First-principles data

Within DFT-HSE06, a two-dimensional structure of FeI<sub>2</sub> (remark: doubtful: this k-mesh is coarse for a metal) is found to have an electron work function of 5.0 eV.

Within DFT-PBE, a sheet of Nb3S4Se2 (remark: doubtful) is found to have an electron work function of 5.9 eV.

A two-dimensional structure of ordered Hf<sub>0.5</sub>Ti<sub>0.5</sub>Te<sub>2</sub> was studied in optB88-vdW (remark: doubtful), where its electron work function equals 5.0 eV.

A two-dimensional structure of TaS<sub>2</sub> (+2.4% equibiaxial in-plane strain) was studied in PW91, where its electron work function equals 6.1 eV.

A two-dimensional structure of Ni<sub>3</sub>VTe<sub>8</sub> (+2.25% equibiaxial in-plane strain) was studied in DFT-HSE06 (remark: doubtful: this k-mesh is coarse for a metal), where its electron work function equals 4.8 eV.

A sheet of WSe2 was studied in DFT-PBE, where its electron work function equals 4.9 eV.

A two-dimensional structure of MoTaS<sub>4</sub> was studied in DFT (LDA), where its electron work function equals 6.2 eV.

A sheet of WVS4 (+1.5% biaxial strain in its plane) was studied in DFT-PBEsol, where its electron work function equals 5.9 eV.